With transition-state theory on ωB97M-V//r2SCAN+rVV10, we obtain for the reaction O-H* + Ru(EtCp)2 → O-Ru(EtCp)* + EtCpH (Ru(EtCp)2 = bis(ethylcyclopentadienyl)ruthenium) at a full inhibitor layer of benzoic acid (bound by PhCOOH + OH* → C7H5O2* + H2O; 0.7 per nm²) on methylated a-SiO2 (SiOCH model) with 2.8 Si-CH3 and 1.4 OH per nm² (1.45 nm² cell, gas at 10 Pa) (remark: not checked against measurements; an unconfirmed saddle; one patch of a glass that a learned potential made; the separated products may be too high; the slab may have a lower form; with estimated vibrations) a log10 of the net rate per site in s⁻¹ at 150 °C, ignoring competing reactions of -24.1, a log10 of the net rate per site in s⁻¹ at 250 °C, ignoring competing reactions of -19.3 and a log10 of the net rate per site in s⁻¹ at 350 °C, ignoring competing reactions of -16.3.
With transition-state theory on rev-vdW-DF2//r2SCAN+rVV10, we obtain for the reaction C4H4N* + H2O → pyrrole + OH* at a full inhibitor layer of pyrrole (bound by pyrrole → C4H4N* + ½ H2; 4.0 per nm²) on bare Cu(111) (1.48 nm² cell, gas at 10 Pa) (remark: r2SCAN+rVV10 missed its lab check on layers' densities and losses; includes a rearrangement of the surface; other bonds change too; the loss may only thin the layer) a log10 of the net rate per site in s⁻¹ at 150 °C, ignoring competing reactions of -0.9, a log10 of the net rate per site in s⁻¹ at 250 °C, ignoring competing reactions of 0.4, a log10 of the net rate per site in s⁻¹ at 350 °C, ignoring competing reactions of 1.2 and a log10 of the net rate per site in s⁻¹ at 450 °C, ignoring competing reactions of 1.7.
Calculations on the reaction O-H* + MoO2(acac)2 → O-MoO(OH)(acac)2* (MoO2(acac)2 = bis(acetylacetonato)dioxomolybdenum) on a-MoO3 with 4.1 OH/nm² (Mo native oxide model) (1.46 nm² cell, gas at 10 Pa) with transition-state theory on ωB97M-V//r2SCAN+rVV10 (remark: r2SCAN+rVV10 missed its lab check on sticking probabilities; an upper limit; from a constrained structure, not a true saddle; one patch of a glass that a learned potential made; the product can fall back, so it assumes a further step that takes 1 s; with estimated vibrations) yield a log10 of the net rate per site in s⁻¹ at 150 °C, ignoring competing reactions of -14.8, a log10 of the net rate per site in s⁻¹ at 250 °C, ignoring competing reactions of -13.0, a log10 of the net rate per site in s⁻¹ at 350 °C, ignoring competing reactions of -13.5 and a log10 of the net rate per site in s⁻¹ at 450 °C, ignoring competing reactions of -14.0.
With transition-state theory on optB88-vdW//r2SCAN+rVV10, we obtain for the reaction N-H* + MoCp2H2 → N-MoH2(C5H5)* + CpH (MoCp2H2 = bis(cyclopentadienyl)dihydridomolybdenum) on amorphous Si3N4 with 4.3 NH2 and 4.3 NH per nm² (1.16 nm² cell, gas at 10 Pa) (remark: r2SCAN+rVV10 missed its lab check on sticking probabilities; its edge-sharing tetrahedra may be unusually reactive; one patch of a glass that a learned potential made; the slab has a lower form) a log10 of the net rate per site in s⁻¹ at 150 °C, ignoring competing reactions of -14.3, a log10 of the net rate per site in s⁻¹ at 250 °C, ignoring competing reactions of -11.9, a log10 of the net rate per site in s⁻¹ at 350 °C, ignoring competing reactions of -10.2 and a log10 of the net rate per site in s⁻¹ at 450 °C, ignoring competing reactions of -9.0.